{"compound": "CoIn₆Ni", "space_group": "P4/mmm", "method": "PBEsol+DMFT", "largest persistent d-electron local moment in the paramagnet [μ_B]": 0.421, "largest instantaneous d-electron local moment [μ_B]": 1.438, "quasiparticle mass renormalization": 1.369}
{"compound": "Co₃Fe₃Ni", "space_group": "Fmm2", "method": "PBEsol+DMFT", "largest persistent d-electron local moment in the paramagnet [μ_B]": 2.064, "largest instantaneous d-electron local moment [μ_B]": 2.482}
{"compound": "CoMnNi₃", "space_group": "I4mm", "method": "PBEsol+DMFT", "largest persistent d-electron local moment in the paramagnet [μ_B]": 3.429, "largest instantaneous d-electron local moment [μ_B]": 3.610}
{"compound": "Fe₃LaO₉Sr₂", "space_group": "P3̄m1", "system": "+1% biaxial strain in the (0001) plane", "method": "PBEsol+DMFT", "largest persistent d-electron local moment in the paramagnet [μ_B]": 3.993, "largest instantaneous d-electron local moment [μ_B]": 4.120}
{"compound": "Ga₄La₂MnNi₃", "space_group": "P4̄m2", "method": "PBEsol+DMFT", "largest persistent d-electron local moment in the paramagnet [μ_B]": 3.276, "largest instantaneous d-electron local moment [μ_B]": 3.486}
{"compound": "S₆V₂W", "space_group": "C2/m", "method": "PBEsol+DMFT", "largest persistent d-electron local moment in the paramagnet [μ_B]": 0.228, "largest instantaneous d-electron local moment [μ_B]": 1.798, "quasiparticle mass renormalization": 1.190}
{"compound": "Ba₂Ni₂Pd₂Sb₃", "space_group": "I4̄m2", "system": "on the lattice of Ba2Pt2Pd2Sb3", "method": "PBEsol+DMFT", "remark": "doubtful: differences from other cells or methods may come from unequal k-meshes, smearings or other settings", "largest persistent d-electron local moment in the paramagnet [μ_B]": 0.687, "largest instantaneous d-electron local moment [μ_B]": 1.015, "quasiparticle mass renormalization": 3.100}
{"compound": "F₆InTi", "space_group": "R3̄", "method": "PBEsol+DMFT", "largest persistent d-electron local moment in the paramagnet [μ_B]": 0.972, "largest instantaneous d-electron local moment [μ_B]": 1.196}